First-principles data

Ba3Zr2TiO9 in P-3m1, #164, (01-11) surface plane, Ba3O3 termination above Zr2TiO6, from the bulk band edges
functional: HSE06 hybrid DFT
ionisation energy: 4.35 eV

layered perovskite Rb2MgF4, (1 0 0) surface plane, Rb2MgF4 termination above Rb2MgF4, from the bulk band edges
functional: HSE06 hybrid DFT
ionisation energy: 8.12 eV

BiNiTeO6 in P-31c, #163, (0001) surface plane, a half layer of Bi termination above 3 O, from the bulk band edges
functional: r2SCAN meta-GGA
ionisation energy: 4.94 eV

Mg2CdO3 in P-3m1, (10-10) surface, ending in O (out of MgO) over Mg (out of MgO) and CdO, from the bulk band edges
functional: HSE06 hybrid DFT
ionisation energy: 8.80 eV

Sc2Si9B36C in Cm, #8, (1 1 0) surface plane, B termination above Sc, from the bulk band edges
functional: HSE06 hybrid DFT
ionisation energy: 5.14 eV

Sr2ZnBiN in P21/m, #11, (1 0 0) surface plane, N termination above 2 Sr, from the bulk band edges
functional: r2SCAN+rVV10
ionisation energy: 2.04 eV

Ba4SrSn5O15 in P4/mmm, (001) surface, ending in SnO2 over SrO, from the bulk band edges
functional: r2SCAN meta-GGA
ionisation energy: 5.64 eV

Ba3Ga3N5 in C2/c, (001) surface, ending in half a plane of Ba over N, from the bulk band edges
functional: r2SCAN meta-GGA
remark: The ionisation energy lies outside the usual range, so it may be wrong
ionisation energy: 1.62 eV